DFT results

| Formula | Space group | Functional | Remark | Net moment [μB/atom] |
|---|---|---|---|---|
| NaSbTeO₆ | P312 | r²SCAN | - | 0.0 |
| AgCo₂GaSe₄ | Pmn2₁ | r²SCAN+rVV10 | - | 0.0 |
| Ca2MgMoO6 | R3 | r²SCAN | - | 0.0 |
| RaAc₂S₄ | I-42d | r²SCAN | - | 0.0 |
| Rb₄SnO₄ | P-1 | r²SCANh | - | 0.0 |
| AgAuF6 | R-3m | r²SCAN | - | 0.0 |
| MnFeO₃ | P-1 | r²SCAN+U+rVV10 | - | 0.2 |
| Li₂Ti₂WOF₁₄ | I4₁/a | r²SCAN+rVV10 | - | 0.0 |
| Cr₂NbO₅F | P1 | r²SCAN+rVV10 | - | 0.0 |
| BaSiO₂Cl₂ | P6₃/mmc | r²SCAN+rVV10 | - | 0.0 |
| Ag7Cr2F9 | P3 | r²SCAN | - | 0.0 |
| HfCoB | Pnma | GGA-PBE | - | 0.0 |
| Li₇AsF₄ | I4/mmm | HSE | - | 0.0 |
| NpIr₂Sn₂ | P4/nmm | r²SCAN | the magnetic order is undecided | 0.0 |
| MnHfN₂ | I4₁/amd | r²SCAN | - | 1.1 |
| ScNbNi₂Si₂ | Pmn2₁ | r²SCAN | - | 0.0 |